DFT results

[B2GP-PLYP-D3(BJ)//ωB97X-D3(BJ)] gas-phase DI process e⁻ + Ni(CO)₃ → 2e⁻ + Ni(CO)₂⁺ + CO (remark: not checked against measurements; the double hybrid and the other functionals disagree): thermochemical threshold energy at 0 K = 10.71 eV
[r²SCAN-D4//ωB97X-D3(BJ)] the gas-phase dissociative ionization e⁻ + Zn(CF3)2 → Zn(CF3) + CF3⁺ + 2 e⁻ (remark: not checked against measurements): thermochemical threshold energy at 0 K = 11.93 eV
[B2GP-PLYP-D3(BJ)//ωB97X-D3(BJ)] the gas-phase dissociative electron attachment e⁻ + Sn(allyl) → Sn⁻ + allyl (remark: not checked against measurements): thermochemical threshold energy at 0 K = 0.98 eV
[CCSD(T)//ωB97X-D3(BJ)] the gas-phase dissociative ionization e⁻ + CrS → Cr⁺ + S + 2 e⁻ (remark: not checked against measurements): thermochemical threshold energy at 0 K = 9.94 eV
[ωB97M-V//ωB97X-D3(BJ)] gas-phase dissociative ionization e⁻ + SnH2(NMe2) → SnH2⁺ (as loosely held pieces) + NMe2 + 2 e⁻ (remark: not checked against measurements): thermochemical threshold energy at 0 K = 9.27 eV
[r²SCAN-D4//ωB97X-D3(BJ)] formation of rearranged RuH₂⁺ from RuH₂(CO) by electron impact in the gas phase (other products: CO + 2e⁻) (remark: not checked against measurements): thermochemical threshold energy at 0 K = 10.52 eV
[B2GP-PLYP-D3(BJ)//ωB97X-D3(BJ)] gas-phase dissociative ionization e⁻ + ZnMeEt → ZnMe⁺ + C2H5 + 2 e⁻ (remark: not checked against measurements): thermochemical threshold energy at 0 K = 10.05 eV
[B2GP-PLYP-D3(BJ)//ωB97X-D3(BJ)] the gas-phase dissociative ionization e⁻ + ZnMe(StBu) → Zn(StBu) + CH3⁺ + 2 e⁻ (remark: not checked against measurements): thermochemical threshold energy at 0 K = 12.81 eV
[CCSD(T)//ωB97X-D3(BJ)] the gas-phase dissociative ionization e⁻ + (COF)2 → CFCFO⁺ + O + 2 e⁻, parent molecule: oxalyl fluoride: thermochemical threshold energy at 0 K = 18.07 eV
[ωB97M-V//ωB97X-D3(BJ)] gas-phase dissociative electron attachment e⁻ + Ir(allyl)2 → Ir(allyl) + allyl⁻ (remark: not checked against measurements): thermochemical threshold energy at 0 K = 3.20 eV
[CCSD(T)//ωB97X-D3(BJ)] dissociative electron ionisation of an isolated Te(SiH₃)Cl molecule giving neutral Te(SiH₃), Cl⁺ and 2 outgoing electrons (remark: not checked against measurements): thermochemical threshold energy at 0 K = 15.37 eV
[ωB97M-V//ωB97X-D3(BJ)] electron-attachment-induced cleavage of vapor-phase AlH(OH) into neutral Al(OH) and the atomic hydrogen anion (remark: not checked against measurements): thermochemical threshold energy at 0 K = 0.54 eV
[ωB97M-V//ωB97X-D3(BJ)] the gas-phase dissociative ionization e⁻ + InCl(NMe3) → In(NMe3) + Cl⁺ + 2 e⁻ (remark: not checked against measurements): thermochemical threshold energy at 0 K = 17.62 eV
[B2GP-PLYP-D3(BJ)//ωB97X-D3(BJ)] Br atom loss on electron ionization of gaseous SnOBr₂ leaving a rearranged SnOBr⁺ cation and 2 free electrons (remark: not checked against measurements): thermochemical threshold energy at 0 K = 10.67 eV
[r²SCAN-D4//ωB97X-D3(BJ)] gas-phase dissociative electron attachment e⁻ + FeCp(SiH3)(CO)2 → FeCp(SiH3)(CO)⁻ + CO (remark: not checked against measurements; the double hybrid and the other functionals disagree): thermochemical threshold energy at 0 K = 0.55 eV
[r²SCAN-D4//ωB97X-D3(BJ)] gas-phase dissociative electron attachment e⁻ + Zr(OMe)4(NH3) → Zr(OMe)4⁻ + NH3 (remark: not checked against measurements): thermochemical threshold energy at 0 K = 0.89 eV
[r²SCAN-D4//ωB97X-D3(BJ)] dissociative ionization of gas-phase PH₂Cl by electron impact to give PHCl⁺ + H + 2e⁻ (remark: not checked against measurements): thermochemical threshold energy at 0 K = 12.38 eV
[r²SCAN-D4//ωB97X-D3(BJ)] the gas-phase dissociative electron attachment e⁻ + RuF(CO)3 → Ru(CO)3⁻ + F (remark: not checked against measurements): thermochemical threshold energy at 0 K = 2.26 eV
[B2GP-PLYP-D3(BJ)//ωB97X-D3(BJ)] gas-phase dissociative ionization e⁻ + cyclohexene → C6H9 (SMILES [CH]1C=CCCC1) + H⁺ + 2 e⁻ (remark: this method's mean absolute error is over its lab check's limit): thermochemical threshold energy at 0 K = 17.07 eV
[PBE0-D3(BJ)//ωB97X-D3(BJ)] electron-attachment-induced cleavage of vapor-phase InF(OH)₂ into neutral In(OH)₂ and the atomic fluorine anion (remark: not checked against measurements): thermochemical threshold energy at 0 K = 1.19 eV
[ωB97M-V//ωB97X-D3(BJ)] dissociative electron attachment to gas-phase GaH₂(NH₃) giving GaH(NH₃)⁻ (a weakly bound complex of fragments) + H (remark: not checked against measurements): thermochemical threshold energy at 0 K = 2.03 eV
[r²SCAN-D4//ωB97X-D3(BJ)] gas-phase dissociative ionization e⁻ + SiH3(NEt2) → SiH3 + NEt2⁺ (rearranged) + 2 e⁻ (remark: not checked against measurements): thermochemical threshold energy at 0 K = 8.64 eV
[PBE0-D3(BJ)//ωB97X-D3(BJ)] electron-attachment-induced cleavage of vapor-phase AsO₂(OH) into neutral AsO(OH) and the atomic oxygen anion (remark: not checked against measurements): thermochemical threshold energy at 0 K = 1.44 eV
[r²SCAN-D4//ωB97X-D3(BJ)] the gas-phase dissociative electron attachment e⁻ + SiCl(OH)3 → Si(OH)3 + Cl⁻ (remark: not checked against measurements): thermochemical threshold energy at 0 K = 1.38 eV
[PBE0-D3(BJ)//ωB97X-D3(BJ)] gas-phase dissociative electron attachment e⁻ + RuCpH(CO) → RuH(CO)⁻ + Cp (remark: not checked against measurements; a ground state's spin is unsure): thermochemical threshold energy at 0 K = 2.78 eV
[PBE0-D3(BJ)//ωB97X-D3(BJ)] gas-phase ion-pair dissociation e⁻ + CO(OH)₂ → HOCO₂⁻ + H⁺ + e⁻, parent molecule: carbonic acid (remark: not checked against measurements): thermochemical threshold energy at 0 K = 14.66 eV
[B2GP-PLYP-D3(BJ)//ωB97X-D3(BJ)] gas-phase ion-pair formation e⁻ + BHMe → BMe⁺ + H⁻ + e⁻ (remark: not checked against measurements): thermochemical threshold energy at 0 K = 11.31 eV
[B2GP-PLYP-D3(BJ)//ωB97X-D3(BJ)] gas-phase DEA channel Pt(C₂H₄)(CO)₂ + e⁻ → Pt(C₂H₄)(CO)⁻ + CO (remark: not checked against measurements): thermochemical threshold energy at 0 K = 0.72 eV
[CCSD(T)//ωB97X-D3(BJ)] Cl atom loss on electron ionization of gaseous SnClI₂ leaving a rearranged SnI₂⁺ cation and 2 free electrons (remark: not checked against measurements): thermochemical threshold energy at 0 K = 10.81 eV
[ωB97M-V//ωB97X-D3(BJ)] gas-phase DEA channel HfCl₄(NH₃) + e⁻ → HfCl₄⁻ + NH₃ (remark: not checked against measurements): thermochemical threshold energy at 0 K = -0.20 eV
[r²SCAN-D4//ωB97X-D3(BJ)] gas-phase dissociative ionization e⁻ + GaMe(OMe)2 → Ga(OMe)2 + CH3⁺ + 2 e⁻ (remark: not checked against measurements): thermochemical threshold energy at 0 K = 13.10 eV
[B2GP-PLYP-D3(BJ)//ωB97X-D3(BJ)] electron-attachment-induced cleavage of vapor-phase AsFCl into neutral AsCl and the atomic fluorine anion (remark: not checked against measurements): thermochemical threshold energy at 0 K = 0.97 eV